Computed values

formula  symmetry  case  method  lowest optical-branch frequency at the BZ center (negative for an imaginary mode) [cm^-1]  mean electronic dielectric constant ε∞
Cs2 F1 I1  R-3m  P = 6 GPa  DFT-PBE  65.85  3.234